Computed values

[Y(C₂O₄)(OH)(H₂O)₅](aq), dodecahedral, singlet, ligand bound by 2 carboxyl O; ligand, in any protonation state: oxalate by ωB97M-V/SMD//B3LYP-D4 with no outer waters → Y IAO atomic charge 1.37 e, net IAO partial charge on the bound oxalate -1.52 e, mean IAO partial charge on the H₂O ligands 0.15 e, hydroxo ligand charge q(OH) from IAO population analysis -0.59 e, IAO charge on the most positive H 0.431 e